Simulation summary

According to DFT-HSE06, oxygen vacancy near the a-ZrO$_2$/a-SiO$_2$ interface (2.0 Å from interface 2 in a-ZrO$_2$, coordinated by 3 Zr) (remark: one site in one model; this method missed its lab check) has an isotropic Zr-91 hyperfine coupling constant of the atom with the largest spin density, charge state +1 of -30.5 MHz.